Simulation summary

Nb-Cu-Rh compound Nb8CuRh7 (Fmmm, orthorhombic), closely spaced dopants by DFT (r2SCAN) => density of states within about 0.4 eV of the Fermi level 0.813 states/eV per atom, interaction energy of the pair (negative for attraction) 0.044 eV
V-Cr compound V3Cr (P4/mmm, tetragonal), (110) surface, film thickness 4.1 Å by DFT (r2SCAN) => density of states within about 0.2 eV of the Fermi level 1.581 states/eV per atom
BiSb5Se6Te3 (Cm, monoclinic), 2D slab, 2-layer by r2SCAN+D3(BJ) => electron affinity 4.64 eV
potassium tantalum tin oxide (K2TaSnO6) (Fm-3m, cubic), In replacing Sn, 1-in-4 replacement by HISS => density of states within about 0.4 eV of the Fermi level 0.483 states/eV per atom
Pd-Al compound Pd6Al (R-3, rhombohedral) by revTPSS => density of states within about 0.4 eV of the Fermi level 1.048 states/eV per atom
ZrNbTe4 (P-3m1), Ta substituting for Nb, 1 in 4 by DFT (LDA) => density of states within about 0.4 eV of the Fermi level 0.524 states/eV per atom
MnFe2Ni (P3m1) by MEAM (force field) => elastic constant C44 43.71 GPa, Poisson's ratio (Hill average) 0.355, longitudinal speed of sound in a polycrystal 5.470 km/s, transverse speed of sound in a polycrystal 2.591 km/s, elastic Debye temperature 381.9 K
titanium vanadium carbide (Ti5V3C4) (Cm, monoclinic), neutral Ti vacancy (site 2 of 5), 36 atoms per supercell, pure elements as reference by hybrid DFT (HSE06) (remark: doubtful: it includes the strain energy of another functional's geometry) => formation energy 5.21 eV